Computed values

CrZrTaC3 in Imm2
functional: MACE-MPA-0 (machine-learned potential)
bulk modulus B: 262 GPa

Hf3RuCu2 in P4/mmm, no. 123
functional: DFT (PBEsol)
bulk modulus B: 162 GPa

Cs4BeP2 in R-3m, no. 166
functional: PET-MAD-S 1.6 (machine-learned potential)
bulk modulus B: 15 GPa

Cd2ZnHg5S6Se2 in P1, no. 1
functional: Stillinger-Weber (force field)
bulk modulus B: 64 GPa